Relaxed structures from a DFT study of ZrSi2 (Cmcm); C49 structure, axes c < a < b, in shear on (010) along [001]

They can include metastable forms, forms that only their symmetry keeps from distorting, and reference structures, such as a clean host or a free molecule. Many lattices were held, and may come from another functional.

The crystal (ZrSi2), relaxed in r2SCAN with its shear strain held at 1.4% and its other strains free:
{"group": "C2/m", "cell": {"a": 14.873, "b": 3.686, "c": 3.667, "beta": 90.8}, "sites": [["Si", "4i", 0.0516, 0.5, 0.7504], ["Si", "4i", 0.2498, 0.5, 0.2491], ["Zr", "4i", 0.106, 0, 0.249]]}

The crystal (ZrSi2), relaxed in r2SCAN with its shear strain held at 3.5% and its other strains free:
{"group": "C2/m", "cell": {"a": 14.891, "b": 3.687, "c": 3.669, "beta": 92.0}, "sites": [["Si", "4i", 0.0515, 0.5, 0.7511], ["Si", "4i", 0.2497, 0.5, 0.2476], ["Zr", "4i", 0.106, 0, 0.2475]]}

The crystal (ZrSi2), relaxed in r2SCAN with its shear strain held at 7% and its other strains free:
{"group": "C2/m", "cell": {"a": 14.965, "b": 3.686, "c": 3.674, "beta": 93.99}, "sites": [["Si", "4i", 0.0514, 0.5, 0.2525], ["Si", "4i", 0.2495, 0.5, 0.7453], ["Zr", "4i", 0.106, 0, 0.7461]]}

The crystal (ZrSi2), relaxed in r2SCAN with its shear strain held at 10.5% and its other strains free:
{"group": "C2/m", "cell": {"a": 15.091, "b": 3.686, "c": 3.681, "beta": 95.94}, "sites": [["Si", "4i", 0.0511, 0.5, 0.7543], ["Si", "4i", 0.2491, 0.5, 0.2431], ["Zr", "4i", 0.1059, 0, 0.2459]]}

The crystal (ZrSi2), relaxed in r2SCAN with its shear strain held at 14% and its other strains free:
{"group": "C2/m", "cell": {"a": 15.275, "b": 3.683, "c": 3.687, "beta": 97.83}, "sites": [["Si", "4i", 0.0508, 0.5, 0.7572], ["Si", "4i", 0.2482, 0.5, 0.243], ["Zr", "4i", 0.1056, 0, 0.2491]]}

The crystal (ZrSi2), relaxed in r2SCAN with its shear strain held at 15.75% and its other strains free:
{"group": "C2/m", "cell": {"a": 15.389, "b": 3.678, "c": 3.691, "beta": 98.75}, "sites": [["Si", "4i", 0.0506, 0.5, 0.7595], ["Si", "4i", 0.2472, 0.5, 0.2459], ["Zr", "4i", 0.105, 0, 0.2538]]}

The crystal (ZrSi2), relaxed in r2SCAN with its shear strain held at 21% and its other strains free:
{"group": "C2/m", "cell": {"a": 15.807, "b": 3.657, "c": 3.705, "beta": 101.39}, "sites": [["Si", "4i", 0.0499, 0.5, 0.7718], ["Si", "4i", 0.2416, 0.5, 0.2624], ["Zr", "4i", 0.1018, 0, 0.2834]]}

The crystal (ZrSi2), relaxed in r2SCAN with its shear strain held at 19.25% and its other strains free:
{"group": "C2/m", "cell": {"a": 15.663, "b": 3.665, "c": 3.701, "beta": 100.53}, "sites": [["Si", "4i", 0.0501, 0.5, 0.2665], ["Si", "4i", 0.2441, 0.5, 0.756], ["Zr", "4i", 0.1031, 0, 0.7705]]}

The crystal (ZrSi2), relaxed in r2SCAN with its shear strain held at 17.5% and its other strains free:
{"group": "C2/m", "cell": {"a": 15.52, "b": 3.672, "c": 3.695, "beta": 99.65}, "sites": [["Si", "4i", 0.0504, 0.5, 0.7623], ["Si", "4i", 0.246, 0.5, 0.2499], ["Zr", "4i", 0.1042, 0, 0.2603]]}

The crystal (ZrSi2), relaxed in PBEsol with its shear strain held at 1.4% and its other strains free:
{"group": "C2/m", "cell": {"a": 14.577, "b": 3.675, "c": 3.659, "beta": 90.8}, "sites": [["Si", "4i", 0.054, 0.5, 0.7503], ["Si", "4i", 0.2498, 0.5, 0.249], ["Zr", "4i", 0.1048, 0, 0.2493]]}

The crystal (ZrSi2), relaxed in PBEsol with its shear strain held at 3.5% and its other strains free:
{"group": "C2/m", "cell": {"a": 14.599, "b": 3.674, "c": 3.661, "beta": 92.0}, "sites": [["Si", "4i", 0.0539, 0.5, 0.2509], ["Si", "4i", 0.2498, 0.5, 0.7474], ["Zr", "4i", 0.1048, 0, 0.7484]]}

The crystal (ZrSi2), relaxed in PBEsol with its shear strain held at 7% and its other strains free:
{"group": "C2/m", "cell": {"a": 14.673, "b": 3.673, "c": 3.665, "beta": 93.99}, "sites": [["Si", "4i", 0.0538, 0.5, 0.252], ["Si", "4i", 0.2495, 0.5, 0.7449], ["Zr", "4i", 0.1048, 0, 0.7475]]}

The crystal (ZrSi2), relaxed in PBEsol with its shear strain held at 10.5% and its other strains free:
{"group": "C2/m", "cell": {"a": 14.792, "b": 3.671, "c": 3.672, "beta": 95.94}, "sites": [["Si", "4i", 0.0537, 0.5, 0.2536], ["Si", "4i", 0.249, 0.5, 0.7429], ["Zr", "4i", 0.1046, 0, 0.7483]]}

The crystal (ZrSi2), relaxed in PBEsol with its shear strain held at 14% and its other strains free:
{"group": "C2/m", "cell": {"a": 14.949, "b": 3.666, "c": 3.683, "beta": 97.84}, "sites": [["Si", "4i", 0.0536, 0.5, 0.2561], ["Si", "4i", 0.2479, 0.5, 0.743], ["Zr", "4i", 0.104, 0, 0.7524]]}

The crystal (ZrSi2), relaxed in PBEsol with its shear strain held at 21% and its other strains free:
{"group": "C2/m", "cell": {"a": 15.493, "b": 3.645, "c": 3.69, "beta": 101.39}, "sites": [["Si", "4i", 0.0525, 0.5, 0.2715], ["Si", "4i", 0.241, 0.5, 0.7583], ["Zr", "4i", 0.1007, 0, 0.7844]]}

The crystal (ZrSi2), relaxed in PBEsol with its shear strain held at 19.25% and its other strains free:
{"group": "C2/m", "cell": {"a": 15.313, "b": 3.65, "c": 3.695, "beta": 100.56}, "sites": [["Si", "4i", 0.0531, 0.5, 0.2651], ["Si", "4i", 0.2438, 0.5, 0.7525], ["Zr", "4i", 0.1017, 0, 0.7715]]}

The crystal (ZrSi2), relaxed in PBEsol with its shear strain held at 17.5% and its other strains free:
{"group": "C2/m", "cell": {"a": 15.17, "b": 3.656, "c": 3.693, "beta": 99.68}, "sites": [["Si", "4i", 0.0533, 0.5, 0.2612], ["Si", "4i", 0.2457, 0.5, 0.748], ["Zr", "4i", 0.1026, 0, 0.7631]]}

The crystal (ZrSi2), relaxed in RPBE with its shear strain held at 1.4% and its other strains free:
{"group": "C2/m", "cell": {"a": 14.897, "b": 3.721, "c": 3.696, "beta": 90.8}, "sites": [["Si", "4i", 0.0528, 0.5, 0.7503], ["Si", "4i", 0.2497, 0.5, 0.249], ["Zr", "4i", 0.1056, 0, 0.249]]}

The crystal (ZrSi2), relaxed in RPBE with its shear strain held at 3.5% and its other strains free:
{"group": "C2/m", "cell": {"a": 14.917, "b": 3.72, "c": 3.698, "beta": 92.0}, "sites": [["Si", "4i", 0.0528, 0.5, 0.7508], ["Si", "4i", 0.2497, 0.5, 0.2474], ["Zr", "4i", 0.1056, 0, 0.2478]]}

The crystal (ZrSi2), relaxed in RPBE with its shear strain held at 7% and its other strains free:
{"group": "C2/m", "cell": {"a": 14.99, "b": 3.72, "c": 3.703, "beta": 93.99}, "sites": [["Si", "4i", 0.0526, 0.5, 0.7518], ["Si", "4i", 0.2495, 0.5, 0.2449], ["Zr", "4i", 0.1056, 0, 0.2463]]}

The crystal (ZrSi2), relaxed in RPBE with its shear strain held at 10.5% and its other strains free:
{"group": "C2/m", "cell": {"a": 15.113, "b": 3.718, "c": 3.711, "beta": 95.94}, "sites": [["Si", "4i", 0.0525, 0.5, 0.7536], ["Si", "4i", 0.249, 0.5, 0.2429], ["Zr", "4i", 0.1054, 0, 0.247]]}

The crystal (ZrSi2), relaxed in RPBE with its shear strain held at 14% and its other strains free:
{"group": "C2/m", "cell": {"a": 15.29, "b": 3.712, "c": 3.72, "beta": 97.84}, "sites": [["Si", "4i", 0.0522, 0.5, 0.7565], ["Si", "4i", 0.248, 0.5, 0.2434], ["Zr", "4i", 0.1049, 0, 0.2514]]}

The crystal (ZrSi2), relaxed in RPBE with its shear strain held at 21% and its other strains free:
{"group": "C2/m", "cell": {"a": 15.835, "b": 3.69, "c": 3.733, "beta": 101.39}, "sites": [["Si", "4i", 0.0514, 0.5, 0.7713], ["Si", "4i", 0.2414, 0.5, 0.2605], ["Zr", "4i", 0.1014, 0, 0.2842]]}

The crystal (ZrSi2), relaxed in RPBE with its shear strain held at 19.25% and its other strains free:
{"group": "C2/m", "cell": {"a": 15.67, "b": 3.695, "c": 3.734, "beta": 100.54}, "sites": [["Si", "4i", 0.0517, 0.5, 0.7657], ["Si", "4i", 0.2439, 0.5, 0.255], ["Zr", "4i", 0.1024, 0, 0.2719]]}

The crystal (ZrSi2), relaxed in RPBE with its shear strain held at 17.5% and its other strains free:
{"group": "C2/m", "cell": {"a": 15.528, "b": 3.702, "c": 3.731, "beta": 99.66}, "sites": [["Si", "4i", 0.0518, 0.5, 0.7617], ["Si", "4i", 0.2457, 0.5, 0.2497], ["Zr", "4i", 0.1034, 0, 0.2628]]}
